Simulation summary

Crystal  Space group  Case  Functional  Heat of formation [eV per atom]
Lu4O4TeSe  P4/mmm  -  rev-vdW-DF2  -3.0
Na4Ca5Mn2Te9  #139  -  r²SCAN  -1.4
LiSr2Mg2N3  #156  -  r2SCAN+rVV10  -0.8
Cs3NiF6  C2/m  -  r2SCAN+U  -2.6
K7Ni2O8  #1  -  r²SCAN  -1.2
Sr6NiI10  #2  -  r²SCAN  -1.6
CsMnTe2  #119  -  r2SCAN+rVV10  -0.8
Mg2WN3  #15  -  r²SCAN  -0.9
Hf2Ti3Si3  P63/mcm  -  r²SCAN  -0.7
U2Fe2Sn  #127  -  r²SCAN  0.0
Y3Cu7S8  #156  -  GGA-PBE  -1.0
Ba2CoFeO6  P-3m1  -  r2SCAN+U  -2.1
Cu3TeS3I  #160  -  r2SCAN+rVV10  -0.1
FeNiRh3Sn  #139  -  r²SCAN  -0.3
CaCdPb  P-62m  -  GGA-PBE  -0.4
Tl3Cu4Te4  #139  spin-restricted  r²SCAN  -0.2
Sc2Fe3As  P63/mmc  -  r²SCAN  -0.5
NbMn2B2C  Cmmm  -  GGA-PBE  -0.5
Rb4RaU3O12  #8  spin-restricted  r2SCAN+rVV10  -3.0
CsNaVSe3  #63  -  r2SCAN+rVV10  -1.2
Hg2SnSe4  #111  -  r2SCAN+rVV10  -0.3
RbCd2Zn2Sb3  #99  -  r2SCAN+rVV10  -0.2
MnMoCl6  R-3  -  r2SCAN+U  -1.2
RbCaZr2F11  #8  -  r²SCAN  -4.0
KCr3Te3  #176  -  GGA-PBE  -0.4
TlInS2 (thallium indium disulfide)  #8  -  r2SCANh  -0.7
CsMgAlSe3  Cmcm  -  r2SCAN+rVV10  -1.4
NaVWO6  #2  -  r²SCAN  -2.4
γ-vanadium dihydride  -  spin-restricted  r²SCAN  -0.2
Ti8FeRh3  #123  -  r²SCAN  -0.5
LaGd2Fe  Pnma  -  GGA-PBE  0.0
Mn4NBr5  I41/a  -  r2SCAN+U+rVV10  -0.9